Calculated properties

| formula | space group | theory | ordinary refractive index at 589 nm | refractive index n_c at 589 nm |
|---|---|---|---|---|
| CdFrLiPo2 | I-4m2 | r2SCAN shifted to the HSE06 gap + SOC | 3.20 | 2.93 |